First-principles data

initially bare Mo(100), then modified (added Cl: 20.2 per nm²), recoil ejection of Cl from the surface, kick along the outward normal to the Cl atom, which has 1 Cl-Mo bond to the surface and lies 2.27 Å below the highest atom, 0.79 nm² cell at 0 K, one trajectory after a recoil of 5.484 eV by r2SCAN molecular dynamics -> F_restoring on Cl at t = 9.64 fs 1.37 eV/Å, F_restoring on Cl at t = 20.11 fs 1.03 eV/Å, F_restoring on Cl at t = 30.98 fs 0.95 eV/Å, F_restoring on Cl at t = 42.61 fs 0.88 eV/Å, F_restoring on Cl at t = 53.04 fs 0.79 eV/Å, F_restoring on Cl at t = 66.41 fs 0.87 eV/Å
Cl-substituted a-HfO₂ that started with 6.7 OH per nm², with 1.7 Cl per nm² replacing OH, recoil ejection of Cl from the surface, 6.859 eV Cl recoil perpendicular to and away from the surface, site 2.32 Å below the outermost atom, 2 Cl–Hf surface bonds, cell area 1.19 nm², 0 K, one run by r2SCAN molecular dynamics (remark: a learned potential made the glass) -> F_restoring on Cl at t = 8.74 fs 1.38 eV/Å, F_restoring on Cl at t = 17.74 fs 1.55 eV/Å, F_restoring on Cl at t = 26.74 fs 1.45 eV/Å, F_restoring on Cl at t = 37.24 fs 1.25 eV/Å, F_restoring on Cl at t = 47.74 fs 1.03 eV/Å, F_restoring on Cl at t = 59.74 fs 0.86 eV/Å